DFT results

Crystal & Symmetry & Method & Shortest La–Br bond length [Å] & Shortest K–Br bond length [Å] & Shortest Cs–Br bond length [Å] \\
\hline
Cs$_{2}$KLaBr$_{6}$ & P2$_{1}$/c & r²SCAN+rVV10 & 2.92 & 3.15 & 3.60 \\